Gd2O2Te (I4/mmm), (103) surface by DFT-r2SCAN → surface energy σ 0.78 J/m²
AgLaMg(21$\bar{3}$1) surface (P$\bar{6}$2m) by DFT-r2SCAN → surface energy σ 0.93 J/m²
Y2Hf2N3 (C2/m), (001) surface by r2SCAN+rVV10 → surface energy σ 2.04 J/m²
C$_{16}$O$_{48}$ReTi$_{7}$($\bar{1}$11) surface (P$\bar{1}$) by DFT-r2SCAN (remark: perhaps lowered by a distortion) → surface energy σ 0.67 J/m²
BaLaGa3O7 (Cmm2), (311) surface by DFT-r2SCAN → surface energy σ 1.09 J/m²
ordered W$_{0.125}$Mo$_{0.875}$(411) surface (Im$\bar{3}$m) by DFT-r2SCAN → surface energy σ 3.47 J/m²
SiW$_{2}$(100) surface (Fddd) by DFT-r2SCAN → surface energy σ 2.73 J/m²
chalcopyrite As$_{2}$BeSn(111) surface (I$\bar{4}$2d) by r2SCAN+rVV10 (remark: may be polar) → surface energy σ 1.07 J/m²
PbS$_{2}$Y$_{4}$(130) surface (Cmcm) by DFT-r2SCAN → surface energy σ 0.77 J/m²
Cs10As2S8BrCl3 (Cm), (001) surface by DFT-r2SCAN (remark: perhaps lowered by a distortion) → surface energy σ 0.14 J/m²
Co$_{4}$HfMg(331) surface (F$\bar{4}$3m) by DFT-r2SCAN → surface energy σ 2.27 J/m²
AsNb$_{3}$(110) surface (P4$_{2}$/n) by DFT-r2SCAN → surface energy σ 1.66 J/m²